| compound | symmetry | case | theory | remark | result | measured |
|---|---|---|---|---|---|---|
| AlAs | - | - | r2SCAN | - | formation energy per atom -0.63 eV atom⁻¹ | formation enthalpy -116.3 kJ/mol (298.15 K) |
| monoclinic ordered In$_{0.5}$Ga$_{0.5}$Se$_{0.5}$S$_{0.5}$ | Pm | superlattice, 1/1 stacking | r2SCAN | - | hole effective mass (harmonic mean over directions) 0.452 mₑ | - |
| orthorhombic ordered Si$_{0.5}$Ge$_{0.5}$ | Pmma | superlattice, 4/4 stacking | GFN1-xTB (tight binding) | - | average volume per atom 23.0 Å³ per atom | - |
| orthorhombic Ni$_{2}$PdPtZn$_{4}$ | Pmmm | superlattice, 2/2 stacking | r2SCAN | - | calculated E$_{g}$ 0.00 eV | - |
| hexagonal HfOSZr | P-6m2 | superlattice, 2/2 stacking | PBEsol | - | density ρ 9.213 g/cm3; mean nearest-neighbor separation 2.418 angstrom; lattice parameter along the a axis 3.180 angstrom; cell parameter along the c axis 13.08 angstrom; average distance between Zr and its 6 nearest neighbours 2.473 angstrom; average distance between Hf and its 6 nearest neighbours 2.447 angstrom | - |
| CdI2 | - | sheet, two layers, parallel, I over Cd | HSE06@PBE | - | valence band maximum below the vacuum level 6.83 eV | - |
| InS | - | free-standing 2D crystal, 2L, parallel orientation, S eclipsing S | optB88-vdW | - | E$_{vac}$ − E$_{CBM}$ 5.25 eV | - |
| Cs2CdPbF6 | Fm-3m | 1 + 1 superlattice | LDA | - | average volume per atom 18.9 Å³ per atom | - |
| trigonal PtSeTe | P3m1 | - | PBE | - | average DOS within approximately ±0.4 eV of the Fermi level 0.319 states/eV per atom | - |
| PtS$_{2}$ | - | free-standing 2D crystal, bilayer, parallel stacking, S above subsurface S | PBE+D3(BJ) | - | lattice parameter along the a axis 3.555 angstrom; mean nearest-neighbor separation 2.388 angstrom; vertical distance between the top and bottom atoms 7.256 angstrom; vertical separation of the two layer centers 4.795 angstrom | - |
| AlInPBr | Pm | 2 + 2 superlattice | PBE+D3 | doubtful: it includes the strain energy of another functional's geometry | formation energy per atom -0.32 eV atom⁻¹ | - |
| NbW2CrP2 | P4mm | - | rev-vdW-DF2 | - | average DOS within approximately ±0.4 eV of the Fermi level 0.556 states/eV per atom | - |
| tetragonal AsLiMg | P4/nmm | - | PBEsol | - | formation energy per atom -0.68 eV atom⁻¹ | - |
| trigonal MgN$_{2}$Si | P3m1 | - | PBEsol | - | average volume per atom 10.9 Å³ per atom | - |
| orthorhombic NbSSe$_{3}$W | Pmm2 | - | rVV10 | - | average DOS within approximately ±0.4 eV of the Fermi level 0.442 states/eV per atom | - |
| hexagonal ordered LiTa$_{0.5}$Nb$_{0.5}$NCl | P-6m2 | superlattice, 3/3 stacking | PBEsol | - | formation energy per atom -0.96 eV atom⁻¹ | - |
| W4S4Se3Te | Pm | - | PET-OMAD-S+D3(BJ) (machine-learned potential) | - | average volume per atom 18.2 Å³ per atom | - |
| tetragonal ordered Hf$_{0.5}$Zr$_{0.5}$O$_{2}$ | I-4m2 | superlattice, 1/1 stacking | PBE0@PBE | - | calculated E$_{g}$ 6.72 eV | - |
| trigonal CoCuNi | P3m1 | - | r²SCAN+rVV10 | doubtful: it includes the strain energy of another functional's geometry | formation energy per atom 0.06 eV atom⁻¹ | - |
| monoclinic Cd$_{3}$S$_{2}$Se$_{2}$Te$_{2}$Zn$_{3}$ | Pm | superlattice, 1/1 stacking | Stillinger-Weber (force field) | - | K$_{0}$ 64 GPa | - |
| orthorhombic Mo$_{2}$W | Fmmm | - | r2SCAN | - | average DOS within approximately ±0.4 eV of the Fermi level 0.538 states/eV per atom | - |
| HfSTe | - | free-standing 2D crystal, two monolayers in the same orientation, tellurium above sulfur | LDA | - | average DOS within approximately ±0.2 eV of the Fermi level 0.240 states/eV per atom | - |
| rhombohedral ordered K$_{0.5}$Li$_{0.5}$Ta$_{0.5}$Nb$_{0.5}$O$_{3}$ | R3 | superlattice, 2/2 stacking | r²SCAN+D3(BJ)-ATM | - | average volume per atom 12.3 Å³ per atom | - |
| tetragonal GeO$_{4}$PbZn$_{2}$ | P4mm | superlattice, 1/1 stacking | rev-vdW-DF2 | - | formation energy per atom -1.14 eV atom⁻¹ | - |